Task: estimate the HISS result for interstitial H near the interface of nitrided SiO2 on 4H-SiC(11-20) (6.8 Å into the 4H-SiC from interface 2, bonded to 1 C at charge +1, bonded to 4 Si at charge -1) (remark: one site in one model; shallow levels aren't counted).
Answer: favored charge state with the Fermi energy at the 4H-SiC VBM 1 e and stable charge state for EF at the 4H-SiC conduction band minimum -1 e